Mg2In2Se5 in P-3m1, wavelength: 670, thickness: 2000, diameter: 20, bias: 3, gap: HSE06, bands: semilocal, shift: 0.52 | HSE06, with r2SCAN's spin-orbit correction and a shift set by hand (remark: with an input set by hand) | calculated absorber energy bandgap (Eg) in the photodiode: 1.84 eV
hafnon (hafnium(IV) silicate) | HSE06, with r2SCAN's spin-orbit correction | calculated absorber energy bandgap (Eg) in the photodiode: 7.23 eV